DFT results

| crystal | space group | functional | result |
|---|---|---|---|
| Ca2La2MgC9 | Pn-3m | hybrid DFT (HSE06) | calculated direct gap Eg^dir 1.43 eV |
| Tl₅Cu₄Sc₁₀Se₄S₁₆ | P2/m | r²SCAN+rVV10 | net magnetization 0.00 μB per atom |
| Zr2TeO6 | P21/c | DFT (r2SCAN) | K0 94 GPa |
| BiS₃Cl₃ | P-3 | DFT (r2SCAN) | calculated band-gap energy 2.15 eV |